r2SCAN+rVV10 predicts that Sn$_{2}$Te$_{3}$ [R$\bar{3}$m] has a plasma frequency along a of 3.92 eV, a plasma frequency along b of 3.92 eV, a plasma frequency along c of 3.67 eV and a highest plasma frequency of any direction of 3.92 eV.
r2SCAN+rVV10 gives ordered GeSb$_{0.5}$As$_{1.5}$ [Pmc2$_{1}$] a density of 5.41 g/cm³, an energy above competing phases of -3 meV/atom and a cohesive energy of 3.40 eV/atom.